DFT results

## ScIn4AlN6 (Pm)
PET-OMat-S+D3(BJ) (machine-learned potential) results
E_form: -0.41 eV/atom

## WTaS3Se (Pm)
PBE+D3(BJ) results
theoretical VBM–CBM gap: 0.00 eV

## L12 TiPt3 (111), 6.8 Å slab
r2SCAN results
surface energy per unit area: 1.99 J/m2

## sinoite (disilicon dinitride oxide), (010) surface plane, 8.2 Å slab
r2SCAN+D3(BJ) results
E_vac − E_VBM: 6.76 eV